With r2SCAN, we obtain for Al4 Cu2 Hf1 Sc1 [Amm2] a reflectance (450 nm) of 52 %, a reflectance (550 nm) of 53 %, a reflectance (633 nm) of 54 % and a reflectance (650 nm) of 55 %.
With r2SCAN, we obtain for Al1 Ca1 Ga1 [P4/nmm] a reflectance (450 nm) of 63 %, a reflectance (550 nm) of 59 %, a reflectance (633 nm) of 57 % and a reflectance (650 nm) of 57 %.
With r2SCAN, we obtain for Ca1 Pt1 Sc1 [P4/nmm] a reflectance (450 nm) of 31 %, a reflectance (550 nm) of 55 %, a reflectance (633 nm) of 59 % and a reflectance (650 nm) of 58 %.
With r2SCAN+rVV10, we obtain for rock-salt PrBi a reflectance (450 nm) of 41 %, a reflectance (550 nm) of 40 %, a reflectance (633 nm) of 40 % and a reflectance (650 nm) of 40 %.
With r2SCAN, we obtain for Ge2 La1 Pd5 Y1 [P4/mmm] a reflectance (450 nm) of 47 %, a reflectance (550 nm) of 61 %, a reflectance (633 nm) of 60 % and a reflectance (650 nm) of 60 %.
With r2SCAN, we obtain for Ni1 Rh1 Sc1 Si3 [I4/mmm] a reflectance (450 nm) of 46 %, a reflectance (550 nm) of 48 %, a reflectance (633 nm) of 53 % and a reflectance (650 nm) of 54 %.
With r2SCAN, we obtain for Cr4 Nb1 Sn1 [F-43m] a reflectance (450 nm) of 56 %, a reflectance (550 nm) of 65 %, a reflectance (633 nm) of 59 % and a reflectance (650 nm) of 60 %.
Calculations on Bi7 C12 La21 Mn8 [Fm-3m] with r2SCAN yield a reflectance (450 nm) of 39 %, a reflectance (550 nm) of 40 %, a reflectance (633 nm) of 39 % and a reflectance (650 nm) of 39 %.
Calculations on Au7 Pd2 [P-31m] with r2SCAN yield a reflectance (450 nm) of 52 %, a reflectance (550 nm) of 59 %, a reflectance (633 nm) of 65 % and a reflectance (650 nm) of 66 %.
With r2SCAN, we obtain for Ag3 Al2 Ca1 [Cmmm] a reflectance (450 nm) of 49 %, a reflectance (550 nm) of 55 %, a reflectance (633 nm) of 59 % and a reflectance (650 nm) of 59 %.
With r2SCAN, we obtain for Hf1 Ni1 Zn11 [C2/m] a reflectance (450 nm) of 55 %, a reflectance (550 nm) of 55 %, a reflectance (633 nm) of 55 % and a reflectance (650 nm) of 55 %.
With r2SCAN, we obtain for Al2 Ba1 Cu5 [Immm] a reflectance (450 nm) of 56 %, a reflectance (550 nm) of 73 %, a reflectance (633 nm) of 81 % and a reflectance (650 nm) of 81 %.
Calculations on Au4 Mg3 Y1 [P4/mmm] with r2SCAN yield a reflectance (450 nm) of 70 %, a reflectance (550 nm) of 78 %, a reflectance (633 nm) of 82 % and a reflectance (650 nm) of 83 %.
With r2SCAN, we obtain for La2 N3 Si1 [Cmce] a reflectance (450 nm) of 19 %, a reflectance (550 nm) of 12 %, a reflectance (633 nm) of 10 % and a reflectance (650 nm) of 11 %.
With r2SCAN, we obtain for Al1 Ga8 Zn5 [I-4] a reflectance (450 nm) of 83 %, a reflectance (550 nm) of 82 %, a reflectance (633 nm) of 81 % and a reflectance (650 nm) of 81 %.
Calculations on SrPd5Ge3 [Cmcm] with r2SCAN yield a reflectance (450 nm) of 51 %, a reflectance (550 nm) of 56 %, a reflectance (633 nm) of 57 % and a reflectance (650 nm) of 58 %.